Simulation summary

FrRuF$_6$ [R$\bar{3}$m, no. 166]; r2SCAN; average atomic basin volume of francium from Bader analysis: 40.3 Å3; average atomic basin volume of ruthenium from Bader analysis: 9.3 Å3; average atomic basin volume of fluorine from Bader analysis: 17.1 Å3
IrHfBa2O6 [R-3m, no. 166]; r2SCAN; minimum Ir–O interatomic distance: 2.00 Å; minimum Hf–O interatomic distance: 2.01 Å; minimum Ba–O interatomic distance: 2.81 Å
FrN$_4$ [P6/mmm, no. 191]; r2SCAN+rVV10; heat of formation: -0.21 eV/atom
ordered SrAg$_2$Sn$_{0.5}$Ge$_{1.5}$ [P$\bar{4}$m2, no. 115]; r2SCAN; real part of the dielectric constant at a wavelength of 633 nm: -6.6; Im(ε) at 633 nm: 6.5
CuCrHfS4 [Cm]; r2SCAN; elastic constant C$_{46}$: -0.8 GPa
TiIr$_2$Pt [P4/mmm, no. 123]; r2SCAN; ħω_p (intraband, unscreened): 5.40 eV; smallest principal Drude plasma energy ħω_p: 4.98 eV; solar absorptance of an opaque sample: 39 %; VLT (10 nm film): 7 %; width of the hyperbolic region: 0.00 eV; interband ε$_2$ averaged over 800–2500 nm: 24
Zn$_3$TeS$_2$ [Cc, no. 9]; r2SCAN shifted to the HSE06 gap; principal refractive index at 589 nm (34° from a): 2.61; refractive index along the b axis at 589 nm: 2.62; refractive index at 589 nm at 15° to the c axis: 2.63
Ti2Fe2Co2InAl [P-4m2]; r2SCAN; minimum Co–Al interatomic distance: 2.55 Å; minimum Ti–Co interatomic distance: 2.55 Å; minimum Ti–Fe interatomic distance: 2.56 Å; minimum Fe–In interatomic distance: 2.63 Å
CrMn$_3$As$_4$ [P2/m, no. 10]; r2SCAN; incompressibility: 64 GPa
La$_2$Rh$_3$PtIn$_2$ [P3m1, no. 156]; r2SCAN; 5d orbital population per Pt atom (occupied states): 9.0; occupied Pt 5d band centre relative to E$_F$: -3.12 eV; 5s orbital population per In atom (occupied states): 1.2; occupied In 5s band centre relative to E$_F$: -6.07 eV; 5p orbital population per In atom (occupied states): 1.9; occupied In 5p band centre relative to E$_F$: -2.91 eV
CsMnI2Cl [P4/mmm]; r2SCAN+U+rVV10; minimum Mn–Cl interatomic distance: 2.50 Å; minimum Mn–I interatomic distance: 2.94 Å; minimum Cs–I interatomic distance: 3.86 Å
EuBrCl [Pnma, no. 62]; r2SCAN+rVV10; heat of formation: -2.62 eV/atom
K$_2$PaUTe$_4$ [P2/m, no. 10]; HSE06; calculated E$_{gap}$: 0.00 eV
Mo$_2$MnFe$_5$B$_2$ [P4/mbm, no. 127]; r2SCAN; average volume per atom: 10.8 A^3/atom
CaPd5Au2 [I4/mmm]; r2SCAN; elastic constant C$_{11}$: 206 GPa; elastic constant C$_{12}$: 84.6 GPa; elastic constant C$_{13}$: 130 GPa; elastic constant C$_{33}$: 172 GPa; elastic constant C$_{44}$: 69.6 GPa; elastic constant C$_{66}$: 32.7 GPa
Ag$_2$InGa$_2$ [P6$_3$/mmc, no. 194]; r2SCAN; small-sphere absorption in water over the 400–700 nm range: 7.6 μm²/μm³; small-sphere absorption in water over the 700–1350 nm range: 2.8 μm²/μm³